Simulation summary

According to MS2, boron phosphide (BP) (space group #166) has a formation enthalpy of -0.4 eV per atom. Experiment gives BP (phase not stated) a formation enthalpy of -27.6 kcal/mol (298 K, crystalline, fluorine bomb calorimetry).

At the r2SCAN+D3(BJ) level, palladium dioxide (PdO2) (space group #186) (remark: doubtful: two programs disagree under rev-vdW-DF2) shows a κ_L,c(300 K) of 4.174 W/mK.

At the HSE level, K2HgBr3Cl (space group #8) shows a calculated bandgap of 3.2 eV.

At the r2SCAN-L level, SrAg3Ga (space group #107) shows a formation enthalpy of -0.2 eV per atom.

At the MACE-MPA-0 (machine-learned potential) level, CoNi5 (space group #123) (+1.6% [110] uniaxial strain, lateral dimensions fixed) shows a lowest optical phonon frequency at Γ (imaginary shown as negative) of 106.3 cm-1.

At the r2SCAN+SOC level, MgScPt (space group #63) shows a calculated bandgap of 0.0 eV.

According to r²SCAN, BaSr3O4 (space group #221) (biaxially strained by -1% in the (001) plane) has a V/N of 18 Å³/atom.

At the SG4 level, Ga4P2AsSb (space group #156) ([1-100] axis strained uniaxially by -2%) (remark: without LO-TO splitting) shows a top zone-centre optical mode of 361 cm-1.

According to r²SCAN, beta-Si3N4 (space group P63/m) has a lattice parameter a of 7.606 Å, a cell length c of 2.906 Å, a ρ_calc of 3.201 g/cm³, a ⟨d_NN⟩ of 1.732 Å and an average distance from Si to its 4 nearest neighbors of 1.734 Å. In experiments on it, a = 7.604, c = 2.908 Å (β) and the density is 3.2 g/cm³ (β, whisker).

At the MACE-MPA-0 (machine-learned potential) level, TiNiGa (space group P-62m) (+1% biaxial strain in the (10-10) plane) shows a lowest optical phonon frequency at Γ (imaginary shown as negative) of 113.6 cm-1.

At the GGA-PBEsol level, GaAl2As3 (space group C222) (remark: without LO-TO splitting) shows a top zone-centre optical mode of 377 cm-1.

According to DFT-LDA, Ag2SnTe3 (space group #44) has a calculated bandgap of 0.0 eV. Experiment gives Ag2SnTe3 (phase not stated) a band gap of 0.08 eV (thermal gap, transport).

According to GGA-PBEsol, KLiCdSe2 (space group I-4m2) has an incompressibility of 25 GPa.

According to GGA-PBEsol, Mo6SnGe (space group #200) has a formation enthalpy of -0.1 eV per atom.

At the MGGAC level, ZrTi2AgN (space group #123) ([110] axis strained uniaxially by +2%) shows an electronic density of states near the Fermi level (within about 0.2 eV) of 0.777 states/eV per atom.

According to PET-OMat-S (machine-learned potential), YScPdCu (space group #38) has a lowest optical phonon frequency at Γ (imaginary shown as negative) of 101.7 cm-1.

According to GGA-PBEsol, La4O (space group #221) has a lowest optical phonon frequency at Γ (imaginary shown as negative) of 78.52 cm-1.

According to r²SCAN, SnGe (space group #164) (at 4 gigapascals) has an in-plane ρλ product of 42.17 10⁻¹⁶ Ω m².

According to HSE06+BSE, KScSe2 (space group #166) has an E_b^exc of the direct-exciton ground state of 0.409 eV.

At the GGA-PBEsol level, MoN (space group P63/mmc) shows an electronic density of states near the Fermi level (within about 0.2 eV) of 0.380 states/eV per atom.

According to HSE, AlBAs2 (space group #115) (biaxially strained by +1.5% in the (001) plane) has a lowest optical phonon frequency at Γ (imaginary shown as negative) of 84.64 cm-1.

At the WC level, RbAuC2 (space group #123) ([001] axis strained uniaxially by -4.5%) shows a V/N of 25 Å³/atom.

At the r2SCAN+D3(BJ) level, VPt2S6 (space group #12) shows an average of the 6 shortest interatomic distances from the V site of 2.393 Å.

At the AM05 level, AlGa2P2Sb (space group #8) (under biaxial strain of +2% in the (100) plane, other dimensions fixed) shows a calculated bandgap of 0.7 eV.

According to SCAN+rVV10, Zn2SnSiO6 (space group R3) (+1.2% biaxial strain in the (11-20) plane) has a calculated minimum vertical band gap of 2.577 eV.

At the r2SCAN+rVV10 level, CuIn2Cl4 (space group #12) shows a formation enthalpy of -0.9 eV per atom.

At the GGA-PBEsol level, YMnAl2 (space group #63) shows a lowest optical phonon frequency at Γ (imaginary shown as negative) of 126.3 cm-1.

At the SCAN+rVV10 level, YTeF (space group #186) shows an average electron effective mass of 1.14 m0.

At the HISS level, Zr2Ti2GeSi (space group #99) shows an incompressibility of 144 GPa.

According to r²SCAN, Y3LuCo4 (space group #8) (at 7.5 gigapascals) has a lowest optical phonon frequency at Γ (imaginary shown as negative) of 91.33 cm-1.

At the PET-OMat-S (machine-learned potential) level, InAlAsSb (space group #156) shows a formation enthalpy of -0.2 eV per atom.

According to r2SCAN+D3(BJ), MgCdZn3Se5 (space group #160) has a V/N of 24 Å³/atom.